{"formula": "ZrSi2", "sg": "Cmcm", "case": "chlorine atoms randomly occupying silicon lattice sites, 5.9 defects per 100 lattice sites, i.e. 9% of the Si sublattice", "xc": "DFT-PBEsol", "typical Cl–Cl NN distance [Å]": 3.96, "typical nearest-neighbor distance from Cl to Zr [Å]": 2.64, "typical nearest-neighbor distance from Cl to Si [Å]": 2.79, "typical Zr–Zr NN distance [Å]": 3.58, "typical nearest-neighbor distance from Zr to Si [Å]": 2.69, "typical Si–Si NN distance [Å]": 2.43}